First-principles data

- gaseous SnHF, name: fluorohydridotin: binary-encounter-Bethe (BEB) theory on Hartree-Fock orbitals with an ωB97M-V threshold (remark: not checked against measurements) incident electron energy at maximum ionization cross section 69 eV
- gaseous CHCl=CHCl, name: (Z)-1,2-dichloroethylene: binary-encounter-Bethe (BEB) theory on Hartree-Fock orbitals with an ωB97M-V threshold (remark: not checked against measurements) incident electron energy at maximum ionization cross section 73 eV
- gaseous SiMe2(OSiMe3)2, name: octamethyltrisiloxane: binary-encounter-Bethe (BEB) theory on Hartree-Fock orbitals with an ωB97M-V threshold (remark: not checked against measurements) incident electron energy at maximum ionization cross section 76 eV
- gaseous SnH2Cl, name: chlorodihydridotin: binary-encounter-Bethe (BEB) theory on Hartree-Fock orbitals with an ωB97M-V threshold (remark: not checked against measurements) incident electron energy at maximum ionization cross section 60 eV
- gaseous SF4Cl, name: chlorotetrafluorosulfur: binary-encounter-Bethe (BEB) theory on Hartree-Fock orbitals with an ωB97M-V threshold (remark: not checked against measurements) incident electron energy at maximum ionization cross section 106 eV
- gaseous CHCl3, name: trichloromethane: binary-encounter-Bethe (BEB) theory on Hartree-Fock orbitals with an ωB97M-V threshold (remark: not checked against measurements) incident electron energy at maximum ionization cross section 73 eV
- gaseous PhCN, name: benzonitrile: binary-encounter-Bethe (BEB) theory on Hartree-Fock orbitals with an ωB97M-V threshold (remark: not checked against measurements) incident electron energy at maximum ionization cross section 78 eV
- gaseous C5F10O, name: perfluoro(3-methyl-2-butanone): binary-encounter-Bethe (BEB) theory on Hartree-Fock orbitals with an ωB97M-V threshold (remark: not checked against measurements) incident electron energy at maximum ionization cross section 126 eV
- gaseous c-C3F6O, name: hexafluoropropylene oxide: binary-encounter-Bethe (BEB) theory on Hartree-Fock orbitals with an ωB97M-V threshold (remark: not checked against measurements) incident electron energy at maximum ionization cross section 125 eV
- gaseous Hdmap, name: 1-dimethylamino-2-propanol: binary-encounter-Bethe (BEB) theory on Hartree-Fock orbitals with an ωB97M-V threshold (remark: not checked against measurements) incident electron energy at maximum ionization cross section 80 eV
- gaseous tBu, name: tert-butyl radical: binary-encounter-Bethe (BEB) theory on Hartree-Fock orbitals with an ωB97M-V threshold (remark: not checked against measurements) incident electron energy at maximum ionization cross section 74 eV
- gaseous CF3NF2, name: pentafluoromethylamine: binary-encounter-Bethe (BEB) theory on Hartree-Fock orbitals with an ωB97M-V threshold (remark: not checked against measurements) incident electron energy at maximum ionization cross section 128 eV
- gaseous PhCOOH, name: benzoic acid: binary-encounter-Bethe (BEB) theory on Hartree-Fock orbitals with an ωB97M-V threshold (remark: not checked against measurements) incident electron energy at maximum ionization cross section 82 eV
- gaseous CH2OMe, name: methoxymethyl radical: binary-encounter-Bethe (BEB) theory on Hartree-Fock orbitals with an ωB97M-V threshold (remark: not checked against measurements) incident electron energy at maximum ionization cross section 82 eV
- gaseous n-C3F7OCF=CF2, name: perfluoro(propyl vinyl ether): binary-encounter-Bethe (BEB) theory on Hartree-Fock orbitals with an ωB97M-V threshold (remark: not checked against measurements) incident electron energy at maximum ionization cross section 124 eV
- gaseous CF3CH=CHF, name: (E)-1,3,3,3-tetrafluoropropene: binary-encounter-Bethe (BEB) theory on Hartree-Fock orbitals with an ωB97M-V threshold (remark: not checked against measurements) incident electron energy at maximum ionization cross section 112 eV